Computed values

## parallel-plate capacitor of wurtzite-type Al0.67Sc0.33N(0001) with both Pt(111) plates grounded, 8 cation planes thick, ordered alloy with zigzag chains of the rarer cation, fcc Pt strained to fit the film, abrupt single-domain model, polarized from bottom to top, with one added H atom in the top electrode, one per 55 Å², neutral cell, planes counted from the interface that the polarization points away from
r²SCAN+rVV10 results
remark: not checked against measurements
electronic density of states D(EF) in cation layer 7: 0.0088 per eV per cation
electronic density of states D(EF) in cation layer 8: 0.016 per eV per cation

## amorphous Si2N2O with 1.7 NH2, 3.4 OH and 3.4 NH per nm², after adsorbing 3.4 HCl per nm², removal of one surface atom as SiCl4(g), 1.18 nm² cell
HSE06//r²SCAN+rVV10 results
remark: not checked against measurements; a rebuilt layer, which a real surface needn't reach; an upper bound; one patch of a glass that a learned potential made; the starting surface has a lower form
E_rem, lowest value among the sites found, any ligands sourced from the surface: 5.47 eV

## Ba- and W-codoped o-HfO2 (Pca2₁), Ba at 3.12% and W at 3.12% of the cation sublattice, zero stress, one Hf30BaWO64 special quasirandom structure (SQS)
r²SCAN+rVV10 results
average Bader charge of Ba: 1.53 e
average Bader charge of Hf: 2.73 e
average Bader charge of W: 3.13 e
average Bader charge of O: -1.35 e

## amorphous oxide with a metal composition of In:Ga:Zn = 2:3:1, O atom (neighbours Ga at 1.90 Å (which has 5 O), Ga at 1.98 Å (4 O), In at 2.11 Å (5 O), Zn at 2.20 Å (5 O); 2.47 Å from the defect) at an O vacancy (charge 0; the missing O was bonded to 2 In and 2 Ga; nearest metals Ga at 1.6 Å, In at 1.8 Å, In at 2.5 Å, Ga at 2.8 Å and Zn at 2.9 Å)
LAK ΔSCF on r²SCAN geometries results
remark: not checked against measurements; a learned potential made the glass
O 1s binding energy relative to the average for oxygen in the defect-free film: 0.41 eV

## Ti2N (P42/mnm), Br trapped at a vacancy of Ti, Br next to 4 N and 5 Ti
r²SCAN+rVV10 on rescaled r²SCAN geometries results
remark: not checked against measurements
interstitial Br–vacancy binding energy without zero-point correction (positive = attractive): 3.57 eV
zero-point-corrected vacancy binding energy E_bind of interstitial Br (ZPE from r2SCAN, positive when binding is favorable): 3.58 eV

## amorphous TiSi2O6 network, one CH4 molecule, most favorable site in one cell, center to nearest glass atom 3.2 Å before insertion, shortest contact after insertion 2.72 Å for H–O
r²SCAN+rVV10 results
remark: not checked against measurements; a learned potential made the glass
dissolution energy (referenced to the free gas, negative if favorable): -0.39 eV
zero-point energy correction to the solution energy: 0.04 eV

## amorphous In-Zn mixed oxide with a molar In-to-Zn ratio of 1:2, O atom (bonded to 3 In and 1 Zn; 3.06 Å from the defect) at an O vacancy (charge +2; the missing O was bonded to 1 In and 3 Zn; nearest metals Zn at 1.8 Å, In at 2.5 Å, Zn at 2.5 Å, Zn at 2.6 Å and In at 3.3 Å)
r2SCAN meta-GGA results
remark: not checked against measurements; a learned potential made the glass; includes a lasting rearrangement of the glass; without the cell's charged background, about 0.2 eV higher per unit of positive charge; with the core hole its sign may differ
O 1s binding energy shift in the initial-state approximation, relative to the O mean in the pristine film: 0.13 eV
initial-state O 1s core-level binding energy shift relative to the same atom in the defect-free structure: 0.20 eV

## a free-standing (100) film of 6 cation layers cut from polar orthorhombic (Pca21) Hf0.5Zr0.5O2, polar axis c, Hf and Zr in alternate planes, 1×2 cell, bare, doped with 1 Ca for Hf and 1 O vacancy per 51 Å² cell, dopants in the outermost cation layer at the face with the lower vacuum level before doping
r²SCAN+rVV10 results
remark: not checked against measurements
solution energy per Ca, taking up rock-salt CaO and giving off monoclinic HfO2: -0.182 eV per Ca
Δ(ΔE_vac) on doping (higher minus lower vacuum-level face of the undoped film): 0.68 eV

## surface decomposition of Al(CH3)F2* to Al(CH3)F* + F* on the Al termination of Ni2Al3(10-11)
harmonic transition-state theory on optB88-vdW//rev-vdW-DF2 results
remark: the same calculation in rev-vdW-DF2 missed its lab check on barriers
log10(kf/s⁻¹) at 200 °C: 7.7
log10(kf/s⁻¹) at 300 °C: 8.6
log10(kf/s⁻¹) at 400 °C: 9.3
log₁₀(k_−1/s⁻¹), reverse step, per site with θ = 1 for each reacting adsorbate, T = 300 °C: 12.2
log10 of the reaction probability per gas-surface collision at 300 °C: 0.0

## Ru2Al3 intermetallic (#139), substitutional iron impurity at the ruthenium site
RPBE on r²SCAN geometries results
remark: not checked against measurements
dissolution energy of Fe with elemental bulk Fe and Ru as reference states: 1.22 eV

## p(2×2) asymmetric-dimer reconstruction of clean Si(100), Si atom (in Cl2Si; bonded to 2 Cl, and to 2 Si of the surface) of the adsorbed product of the step SiCl3* → SiCl2* + Cl* (earlier: Si2Cl6 dissociates at its bond to SiCl3; SiCl3 = trichlorosilyl), adsorbed at a surface density of 0.85 × 10¹⁴ per cm²
r²SCAN ΔSCF on r²SCAN+rVV10 geometries results
remark: its lab check passed, but had no case like this; the product may have lower forms
Si 2p3/2 core ionization energy (relative to the vacuum level of the surface with no adsorbate, calibrated using one experimental peak): 106.23 eV
ΔEB(Si 2p3/2) relative to the substrate line: 1.99 eV
Si 2p3/2 XPS shift due to initial-state effects, measured from the substrate's own peak: 1.66 eV
final-state relaxation term in BE(Si 2p3/2) − BE(substrate Si 2p3/2): 0.33 eV

## α-cristobalite SiO2(101) with 4.9 single silanols per nm², C atom (in C5H12CuNO; bonded to 3 H and C) of the adsorbed product of the step O-H* + Cu(dmap)2 → O-Cu(dmap)* + Hdmap (dmap = 1-dimethylamino-2-propoxo), coverage 0.61 per nm²
r²SCAN ΔSCF on r²SCAN+rVV10 geometries results
remark: not checked against measurements; the product may have lower forms
C 1s binding energy shift relative to C bonded to 4 H in gas-phase CH4: 0.07 eV
initial-state contribution to the C 1s core-level shift relative to C bonded to 4 H in gas-phase CH4: 1.35 eV
screening contribution to the C 1s binding energy shift with respect to C bound to 4 H atoms in gaseous CH4: -1.28 eV

## atomic Cl overlayer on Al/Cu-terminated η2-CuAl(001) (b < c < a setting), simulation cell of 1.23 nm² in the surface plane
optB88-vdW//rev-vdW-DF2 results
remark: not checked against measurements; the surface itself rearranges
integral formation energy per adsorbate at 8.1 nm⁻², referred to gaseous Cl2: -2.34 eV
integral formation energy per adsorbate at 9.7 nm⁻², referred to gaseous Cl2: -2.20 eV

## Nb3Al (triniobium aluminide) (#223), free-standing [100] nanowire (d = 0.42 nm), 4-atom AlNb3 repeat unit, axial transport at 300 K
RPBE on rescaled r²SCAN geometries results
remark: not checked against measurements; gapped, so only thermal carriers conduct and the value is very unsure
G_ball: 0.0017 G₀
G_ballistic/A: 0.0009 ×10¹⁵ S/m²
per-area ballistic conductance ratio (G/A)/(G/A)_bulk: 0.0010
σ/σ_bulk (same constant τ): 0.0006

## OH⁻ attack, with N(CH3)4⁺, on the Si-Si bond of SiF-Si in water, at a corner site of a ten-atom Si cluster capped with H that models a Si(111) surface, associative mechanism, 3 additional explicit waters, preformed etchant complex at 1 mol/L
r²SCAN-D4/SMD//B3LYP-D4 results
remark: this method missed its lab check; the change with temperature is unreliable
decadic logarithm of the Eyring–Polanyi rate per bond in s⁻¹ at 80 °C with the pre-formed etchant complex at 1 mol dm⁻³: 5.0

## bare Ge(100) with asymmetric dimers in a p(2×2) arrangement, reaction SiH3(NiPr2) → SiH3* + NiPr2* (dissociative adsorption), 1.28 nm² slab cell
r²SCAN+rVV10 results
R(Si-Ge) in the transition-state geometry, new bond: 2.39 Å
R(N-Ge) in the transition-state geometry, new bond: 1.97 Å
transition-state interatomic distance of the Si–N bond broken in the reaction: 2.56 Å
lower bound on ν_imag at the transition state: 158 1/cm